At the r²SCAN+rVV10 level, rhombohedral K₄Ac₃PaSe₈ (R3̄m, No. 166) shows an electrons per atom (filled shells, K 3p) of 6.0, a band centre from the Fermi level (filled shells, K 3p) of -15.45 eV, an electrons per atom (filled shells, Ac 6d) of 1.8, an electrons per atom (filled shells, Ac 5f) of 0.4, a band centre from the Fermi level (filled shells, Ac 5f) of -3.53 eV and an electrons per atom (filled shells, Pa 6d) of 2.1.
According to r²SCAN, orthorhombic FePt₅ (Amm2, No. 38) has a states at Fermi level with spin-orbit coupling of 0.84 per eV per atom and a cohesive energy with spin-orbit coupling of 5.18 eV/atom.
At the r²SCAN+U+rVV10 level, orthorhombic K₃Mn₂Br₃Cl₄ (Immm, No. 71) shows an electrons per atom (filled shells, K 3p) of 6.0, a band centre from the valence band top (filled shells, K 3p) of -12.32 eV, an electrons per atom (filled shells, Mn 3d) of 5.2, a band centre from the valence band top (filled shells, Mn 3d) of -2.75 eV, an electrons per atom (filled shells, Br 4p) of 5.7 and a band centre from the valence band top (filled shells, Br 4p) of -1.61 eV.
According to r²SCAN, hexagonal YPd₃Cu₂ (P6/mmm, No. 191) has a mean Bader basin volume (Y) of 16.1 Å³, a mean Bader basin volume (Pd) of 18.9 Å³ and a mean Bader basin volume (Cu) of 13.3 Å³.
According to r²SCAN, Cs3PdF6 (P4/mnc) has a mean Bader charge (Cs) of 0.92 e, a mean Bader charge (Pd) of 1.59 e and a mean Bader charge (F) of -0.73 e.
According to r²SCAN, K3AmF7 (Cm) has a nearest neighbours (Am–F) of 2.18 Å and a nearest neighbours (K–F) of 2.58 Å.
At the r²SCAN level, SrLa (P4/nmm) shows an electrons outside the atoms per formula unit of 0.02.
At the r²SCAN+rVV10 level, orthorhombic LaPdSb₃ (Pbcm, No. 57) shows an energy of formation of -0.83 eV per atom.